Calculated properties

H_i defect in amorphous In-Ti oxide, cation ratio In:Ti = 5:1
functional: r²SCAN
remark: a learned potential made the glass; not checked against measurements; some of its traps are shallow in r2SCAN, and may ionise in a larger cell
site-to-site standard deviation of the energy difference between the OH configuration with two adjacent trapped electrons and the hydride configuration (q = -1): 0.43 eV

interstitial hydrogen in amorphous indium hafnium zinc oxide (In:Hf:Zn = 3:1:2)
functional: HSE06 (relaxed in HSE06)
remark: a learned potential made the glass; not checked against measurements; some of its traps are shallow in r2SCAN, and may ionise in a larger cell
site-to-site standard deviation of the energy difference between the OH configuration with two adjacent trapped electrons and the hydride configuration (q = -1): 0.31 eV